CHGNet 0.3.0 (machine-learned potential) run on orthorhombic RuWO₄ [Pmmm, No. 47] (remark: doubtful: it relaxed to a cell whose proportions differ from the given one's by over 8%) finished: min. optical phonon freq. at Γ (imag. as negative) = 41.72 cm-1
r2SCAN+rVV10 run on rhombohedral ZrCrCN [R3m, No. 160], -1.5% biaxial strain in the (0001) plane, other dimensions held (remark: not the ground state) finished: mean density of states in a window of roughly ±0.2 eV centred on EF = 0.281 states/eV per atom, ⟨vF⟩ = 3.966 10⁵ m/s, spin polarization around the Fermi energy = 55.77 %, highest spin moment of any atom = 2.697 μB
PBEsol run on tetragonal NbZrCN [P4/mmm, No. 123], +1% biaxial strain in the (001) plane finished: volume per atom = 11.7 Å³/atom
MACE-MPA-0 (machine-learned potential) run on IrCo2PtSi4 [Pm] finished: E_form = -0.62 eV per atom